When a Ge atom (bonded to 4 F, and to O of the surface) of intact adsorbed GeF4 on hydroxylated α-Al2O3(0001) surface with 15.3 bridging OH groups per nm² (surface coverage 0.73 nm⁻²) is calculated with r2SCAN ΔSCF on r2SCAN+rVV10 geometries (remark: not checked against measurements; a 3p hole stands in for the 3d one; less sure, as electrons probably drifted into a level that the hole pulls down), the core-level Ge 3d5/2 binding-energy shift (relative to Ge bonded to 4 F in gaseous GeF4) is -3.74 eV and the final-state (screening) part of the Ge 3d5/2 shift (relative to Ge bonded to 4 F in gaseous GeF4) is -1.59 eV.

We ran one-shot HSE06 on r2SCAN+rVV10 orbitals and geometries on a freestanding HfO2 membrane with (011) faces and 8 cation layers, derived from the monoclinic P21/c polymorph (+1.5% in-plane biaxial strain, unpassivated) (remark: not checked against measurements) and found that its surface energy (mean of both faces, relative to the equally strained crystal) is 1.54 J/m2, its energy relative to the bulk monoclinic (P21/c) phase without strain is 472.4 meV per cation and its energy of the equally strained crystal that it was cut from relative to the bulk monoclinic (P21/c) phase without strain is 9.6 meV per cation.

When magnesium-doped wurtzite ZnO (33.3% of cation sites) ((0001) film, -3% epitaxial strain, one Zn32Mg16O48 SQS supercell) is calculated with r2SCAN+rVV10, the volume per cation site is 22.72 Å³, the c/a ratio is 1.692, the mean internal parameter u is 0.3678 and the mean in-plane stress (positive if tensile) is -6.9 GPa.

We ran HSE06 on r2SCAN geometries on an O atom (bonded to 1 In, 1 Ga and 1 Zn at 1.82 to 2.10 Å) in InGaZnO4 (amorphous, low density, 5.53 g/cm³) (undefected host, quenched structure no. 2) (remark: such values missed their lab check; a learned potential made the glass; the sign means little, as η is near 1) and found that its quadrupole coupling C_Q of ¹⁷O is 5.06 MHz.

We ran DD-PBE0 on r2SCAN+rVV10 geometries on a rutile cell of 8 TiO2 formula units in which 1 Lu and 1 Ta occupy Ti sites (most stable configuration found, cell and ions fully relaxed, Cm symmetry) (remark: not checked against measurements; 4f levels left out) and found that its theoretical band gap is 3.38 eV.

When the gas-phase dissociative ionization e⁻ + SnMe3(O2CH) → SnMe2(O2CH) + CH3⁺ + 2 e⁻ is calculated with B2GP-PLYP-D3(BJ)//ωB97X-D3(BJ) (remark: not checked against measurements), the thermochemical threshold energy at 0 K is 12.71 eV.

We ran a collision-limit estimate on ωB97M(2)//PBE0-D3(BJ) on the gas-phase reaction Al(OiPr)3 → Al(OiPr)2 + OiPr (remark: not checked against measurements) and found that its log10 of an upper bound on the high-pressure rate constant in s⁻¹ (200 °C) is -32.5, its log10 of an upper bound on the high-pressure rate constant in s⁻¹ (300 °C) is -23.0 and its log10 of an upper bound on the high-pressure rate constant in s⁻¹ (400 °C) is -16.4.

When vacancy-assisted iron migration in nickel silicide (NiSi) (space group Pnma) (replacing nickel, paired with a vacancy on the Ni sublattice, b shortest and c longest axis, rich limits from elemental solids or vacancy formation energy falling to zero, secondary compounds ignored) is calculated with optB86b-vdW on r2SCAN geometries (remark: the same calculation in r2SCAN missed its lab check; an upper bound; diffusion in real samples may be far faster), the activation energy of diffusion with equilibrium vacancies (Ni-rich) is 4.54 eV and the activation energy of diffusion with equilibrium vacancies (Si-rich) is 3.56 eV.

We ran B2GP-PLYP-D3(BJ)//ωB97X-D3(BJ) on the gas-phase dissociative electron attachment e⁻ + MnMe(CO) → Mn(CO) + CH3⁻ (remark: not checked against measurements; spin-contaminated; a structure keeps a stray imaginary mode; a ligand is only loosely held, with no true bond) and found that its thermochemical threshold energy at 0 K is 1.75 eV.

When RuCl2(CO)3* → RuCl2(CO)2* + CO* on Ru(0001) precovered with 9.8 H atoms/nm² (simulation cell of 1.02 nm² in the surface plane) is calculated with harmonic transition-state theory on optB88-vdW//rev-vdW-DF2 (remark: the same calculation in rev-vdW-DF2 missed its lab check on clean surfaces' barriers; may be too fast, as any rise to the separated fragments isn't counted), the log10 of the forward rate constant in s⁻¹ (200 °C) is 11.4, the log10 of the forward rate constant in s⁻¹ (300 °C) is 11.6, the log10 of the forward rate constant in s⁻¹ (400 °C) is 11.7 and the log10 of the reaction probability per collision from the gas (300 °C, if the layer doesn't block it) is 0.0.

We ran LAK ΔSCF on r2SCAN geometries on an O atom (neighbours Zn at 1.89 Å (which has 5 O), Ga at 1.92 Å (4 O), Zn at 1.97 Å (4 O), In at 2.45 Å (6 O); 3.93 Å from the defect) at an O vacancy (charge +2; the missing O was bonded to 2 In, 1 Ga and 1 Zn; nearest metals In at 2.2 Å, Ga at 2.3 Å, In at 2.3 Å, Zn at 2.9 Å and Zn at 3.4 Å) in amorphous In-Ga-Zn oxide (In:Ga:Zn = 2:1:3) (remark: not checked against measurements; a learned potential made the glass; includes a lasting rearrangement of the glass; without the cell's charged background, about 0.2 eV higher per unit of positive charge) and found that its core-level O 1s binding-energy shift (relative to its element's mean in the defect-free film) is 0.21 eV.

We ran LAK with a full core hole on r2SCAN geometries on an O atom (neighbours In at 2.11 Å (which has 5 O), In at 2.23 Å (4 O), In at 2.25 Å (5 O), In at 2.34 Å (5 O); 2.09 Å from the defect) at an O vacancy (charge +2; the missing O was bonded to 4 In; nearest metals In at 2.1 Å, In at 2.3 Å, In at 2.7 Å, In at 2.9 Å and In at 3.2 Å) in a-InGaZnO (In:Ga:Zn = 10:1:1) (spectrum broadened by 1 eV, photon energies calibrated using the experimental ZnO peak) (remark: not checked against measurements; a learned potential made the glass) and found that its peak cross-section of the O K-edge absorption (1st of 4 peaks) is 1.15 Mb, its peak cross-section of the O K-edge absorption (2nd of 4 peaks) is 0.58 Mb, its peak cross-section of the O K-edge absorption (3rd of 4 peaks) is 0.61 Mb and its peak cross-section of the O K-edge absorption (4th of 4 peaks) is 0.44 Mb.

We ran rev-vdW-DF2 on OH adsorbed on Mo(321) (simulation cell of 1.11 nm² in the surface plane) and found that its work function (12.6 per nm²) is 2.81 eV, its mean Bader charge per adsorbate (12.6 per nm²) is -0.61 e, its work function (14.4 per nm²) is 2.83 eV and its mean Bader charge per adsorbate (14.4 per nm²) is -0.60 e.

When the reaction RuCp2 → C10H9Ru* + H* (by C-H scission; RuCp2 = bis(cyclopentadienyl)ruthenium) at a full inhibitor layer of pyridine (bound by pyridine → C5H4N* + ½ H2; 4.7 per nm²) on clean copper (111) surface (supercell area 1.48 nm², p_gas = 10 Pa) is calculated with transition-state theory on r2SCAN+rVV10 (remark: not checked against measurements; from a constrained structure, not a true saddle; the inhibitors move aside, over an unknown barrier; with estimated vibrations), the Arrhenius activation energy of the reaction from the adsorbed state (250 °C) is 4.52 eV, the log10 of the prefactor of the reaction from the adsorbed state in s⁻¹ (250 °C) is 12.7, the log10 of the rate constant of the reaction from the adsorbed state in s⁻¹ (250 °C) is -30.9 and the log10 of the reaction probability per collision (250 °C) is -42.4.

We ran r2SCAN+rVV10 on a surface Si atom (bonded to 3 Co and 3 Si, and to O of the adsorbate; 0.1 Å below the adsorbate-free surface's top heavy atom) beside reacted acetic acid (split into C2H3O (on Co and Si) and OH (on Si)) on (111)-oriented CoSi2 with a bare surface ending in the atomic planes Si, Co, Si (surface coverage 0.91 nm⁻²) (remark: other products may be lower) and found that its shortest bond length Si-Co is 2.23 Å, its longest bond length Si-Co is 2.34 Å, its shortest bond length Si-Si is 2.54 Å, its longest bond length Si-Si is 2.58 Å and its bond length Si-O (to the adsorbate) is 1.75 Å.

When an isolated slab with 8 metal-atom layers built from bulk ferroelectric Pca21 Hf0.5Zr0.5O2 in the (001) orientation (polar axis ∥ c, alternating Hf/Zr planes, relaxed in-plane cell, as-cut areas, clean, +/− faces from as-cut P) is calculated with LDA on r2SCAN+rVV10 geometries (remark: not checked against measurements; the film left that phase as it relaxed, and what it became depends on the search), the excess energy per surface area (mean of both faces, relative to the crystal) is 1.283 J/m², the energy relative to the bulk monoclinic (P21/c) phase is 308.6 meV per cation and the vacuum level at the polarization's positive face minus that at its negative face is 0.01 eV.

We ran scalar-relativistic r2SCAN on an isolated neutral Fe–Se atom pair (head-on impact, CM-frame energies, lowest electronic state obtained) (remark: not checked against measurements) and found that its distance of closest approach (at 1000 eV) is 0.557 Å and its distance of closest approach (at 3000 eV) is 0.3896 Å.

We ran harmonic transition-state theory on rev-vdW-DF2 on breakdown of CCHCC already adsorbed on iridium (211) into CHC* and C2* (remark: this method missed its lab check on barriers) and found that its log10 of the forward rate constant in s⁻¹ (200 °C) is 2.8, its log10 of the forward rate constant in s⁻¹ (300 °C) is 4.7, its log10 of the forward rate constant in s⁻¹ (400 °C) is 6.1 and its log10 of the backward rate constant in s⁻¹ (300 °C, per site at unit coverages) is -3.9.

When a surface Co atom (bonded to 9 Co, and to N of the adsorbate; 0.4 Å above the adsorbate-free surface's top heavy atom) beside intact adsorbed SiMe3(NMe2) on adsorbate-free Co(0001) (surface coverage 1.19 nm⁻²) is calculated with PBEsol ΔSCF on r2SCAN+rVV10 geometries (remark: its lab check passed, but had no case like this; its calibration, in a metal, may not carry over; about the mean of a spin-split line), the core-level Co 2p3/2 binding energy (from the Fermi level, calibrated to one measured line) is 778.14 eV.

We ran r2SCAN with HSE06 band edges on interstitial B in ZrO2 (space group Pca21) (remark: a lower state may be missing; the host's gap may be too narrow) and found that its transition level above valence band (+3/-1) is 4.08 eV and its transition level below conduction band (+3/-1) is 1.42 eV.

We ran transition-state theory on HSE06-D3(BJ)//r2SCAN+rVV10 on the reaction Si3H8(g) → Si3H7* + H* (dissociative adsorption) at neighbouring atoms of two dimers in one row (bare Si and bare Si) on clean Si(001)-2x1 (2.36 nm² slab cell) (remark: r2SCAN+rVV10 missed its lab check on barriers) and found that its log10 of the rate of crossing the barrier in s⁻¹ (from the gas at 1 Torr, per free site, 600 °C) is 4.3, its log10 of the rate of crossing the barrier in s⁻¹ (from the gas at 1 Torr, per free site, 800 °C) is 3.6, its log10 of the rate of crossing the barrier in s⁻¹ (from the gas at 1 Torr, per free site, 1000 °C) is 3.2, its log10 of the rate constant of crossing the barrier in s⁻¹ (from the adsorbed state, 400 °C) is 9.9, its log10 of the rate constant of crossing the barrier in s⁻¹ (from the adsorbed state, 600 °C) is 10.4 and its log10 of the rate constant of crossing the barrier in s⁻¹ (from the adsorbed state, 800 °C) is 10.7.

We ran r2SCAN+rVV10 on a single CO molecule on a suspended graphene membrane with one hydrogen-passivated pore (six atoms of one ring removed, 6 edge sites, one H per site) (at the TS for diffusion through the layer) and found that its distance of its centre of mass from the sheet's mid-plane is 0.02 Å, its lateral distance of its centre of mass from the defect's centre is 0.07 Å, its acute angle between the line from the molecule's O to its C and the sheet's normal is 28 degrees, its Bader charge of the molecule is -0.03 e, its shortest distance from the molecule's C to the sheet's H is 2.10 Å and its shortest distance from the molecule's O to the sheet's H is 2.02 Å.

We ran PBEsol + Boltzmann transport with a constant mean free path on intermetallic SrTl2 (space group P6_3/mmc) (r2SCAN-relaxed structure) (remark: the same calculation in r2SCAN missed its lab check) and found that its ordinary weak-field Hall coefficient at 295 K (negative if electron-like) (field along a) is -24.0 ×10⁻¹⁰ m³/C, its ordinary weak-field Hall coefficient at 295 K (negative if electron-like) (field along c) is -11.6 ×10⁻¹⁰ m³/C and its ordinary weak-field Hall coefficient at 295 K (negative if electron-like) (averaged over directions) is -19.9 ×10⁻¹⁰ m³/C.

We ran LAK on r2SCAN geometries on an O atom (bonded to 1 In and 3 Zn; 3.18 Å from the defect) at an O vacancy holding one H (charge +1; as H on metal; the missing O was bonded to 1 In and 3 Zn; nearest metals Zn at 1.6 Å, Zn at 2.3 Å, In at 2.3 Å, Zn at 2.9 Å and Zn at 3.6 Å) in amorphous ternary oxide containing indium and zinc in a mole ratio of 1 to 2 (remark: such values missed their lab check; a learned potential made the glass; includes a lasting rearrangement of the glass) and found that its quadrupole coupling C_Q of ¹⁷O is 2.07 MHz.

When arsenic replacing silicon (AsSi) in α-quartz SiO2 (space group P3_221) (charge 0, spin 1/2, about C2 symmetry, nucleus: O with 1 Si at 1.63 Å and 1 As at 1.74 Å, 1.74 Å from the atom with the most spin, mean of 2 alike) is calculated with HSE06 (remark: this charge is never the stable one), the principal ¹⁷O hyperfine value (smallest in size) is -15.9 MHz, the principal ¹⁷O hyperfine value (middle in size) is -16.2 MHz, the principal ¹⁷O hyperfine value (largest in size) is -38.7 MHz and the core-polarization part of the isotropic ¹⁷O hyperfine coupling is 5.26 MHz.

When an O atom (neighbours Ga at 1.82 Å (which has 4 O), Zn at 1.99 Å (4 O), In at 2.09 Å (5 O); 2.85 Å from the defect) at an O vacancy (charge +2; the missing O was bonded to 2 In and 1 Ga; nearest metals In at 2.2 Å, Ga at 2.9 Å, Zn at 3.2 Å, In at 3.4 Å and Ga at 3.8 Å) in amorphous In-Ga-Zn oxide (In:Ga:Zn = 2:1:1) is calculated with r²SCAN (remark: not checked against measurements; a learned potential made the glass; without the cell's charged background, about 0.2 eV higher per unit of positive charge; with the core hole its sign may differ), the initial-state O 1s binding-energy shift (relative to its element's mean in the defect-free film) is 0.22 eV and the initial-state O 1s binding-energy shift (relative to the same atom without the defect) is 0.35 eV.

We ran B2GP-PLYP-D3(BJ)//ωB97X-D3(BJ) on the gas-phase ion-pair formation e⁻ + ZnMe(Me-amd) → ZnMe⁺ + Me-amd⁻ + e⁻ (Me-amd: N,N'-dimethylacetamidinato) (remark: not checked against measurements) and found that its thermochemical threshold energy at 0 K is 9.24 eV.

When the V_Al–N complex in intermetallic CuAl2 (space group I4/mcm) (N 4-fold coordinated to Al, vacancy creation included, N from NH3 precursor giving off H2, Al removed to its elemental phase) is calculated with r2SCAN+rVV10 on rescaled r2SCAN geometries (remark: not checked against measurements), the solution energy (without zero-point energy) is 0.62 eV and the solution energy (with zero-point energy from r2SCAN) is 0.21 eV.

We ran harmonic transition-state theory on rev-vdW-DF2 on the reaction Sc(acac)2* + H* → Sc(acac)* + Hacac* on Sc/Si-terminated ScSi(010) (axes c < a < b) (Hacac: acetylacetone (enol), acac: acetylacetonate) (remark: this method missed its lab check on barriers; the program warned about an electronic state; the saddle is only one stage's, and another may be higher; DFT didn't follow the whole path) and found that its log10 of the forward rate constant in s⁻¹ (200 °C, per site at unit coverages) is -19.2, its log10 of the forward rate constant in s⁻¹ (300 °C, per site at unit coverages) is -13.5, its log10 of the forward rate constant in s⁻¹ (400 °C, per site at unit coverages) is -9.4 and its log10 of the backward rate constant in s⁻¹ (300 °C, per site at unit coverages) is 10.2.

When a short-circuited TiC(111)/GaN(0001)/TiC(111) capacitor with a wurtzite film and C-terminated electrodes (8 cation planes thick, rock-salt TiC strained to fit the film, single domain, at the interface that the polarization points toward) is calculated with r2SCAN+rVV10 (remark: not checked against measurements; an interface reacted; the film reconstructed here), the areal density of contacts from the film's N to the electrode's C is 11.4 per nm², the shortest length of contacts from the film's N to the electrode's C is 1.28 Å, the mean length of contacts from the film's N to the electrode's C is 1.28 Å, the areal density of contacts from the film's Ga to the electrode's C is 34.2 per nm², the shortest length of contacts from the film's Ga to the electrode's C is 2.12 Å and the mean length of contacts from the film's Ga to the electrode's C is 2.18 Å.

We ran RPBE//rev-vdW-DF2 on the decomposition of surface-bound CH2CO to surface-bound CHCO and hydrogen adatom on Rh(111) (remark: not checked against measurements) and found that its reaction energy (each species adsorbed separately) is -0.26 eV.

We ran HSE06 on r2SCAN+rVV10 geometries on As-substituted 2H-MoSe2 (P63/mmc, 2.08% of Se replaced, N_As = 6.7×10²⁰ cm⁻³) (neutral dopants periodically arranged in the layered bulk, cell fixed to the undoped r2SCAN+rVV10 one, spin-orbit interaction omitted) (remark: this method missed its lab check) and found that its optical effective mass (undoped host with as many holes in rigid bands) is 0.911 m_e and its unscreened plasma energy (undoped host with as many holes in rigid bands) is 1.01 eV.